First-principles data

| Crystal | Symmetry | Case | Theory | Interatomic distance of the most elongated Al-N neighbor pair at 0% applied shear strain [Å] | Interatomic distance of the most elongated Al-N neighbor pair at 1.4% applied shear strain [Å] | Interatomic distance of the most elongated Al-N neighbor pair at 3.5% applied shear strain [Å] | Interatomic distance of the most elongated Al-N neighbor pair at 7% applied shear strain [Å] | Interatomic distance of the most elongated Al-N neighbor pair at 10.5% applied shear strain [Å] | Interatomic distance of the most elongated Al-N neighbor pair at 14% applied shear strain [Å] |
|---|---|---|---|---|---|---|---|---|---|
| AlN | P63mc | wurtzite structure, in shear on (11-20) along [0001], other stresses relaxed | DFT-r2SCAN | 1.887 | 1.890 | 1.895 | 1.904 | 1.916 | 1.929 |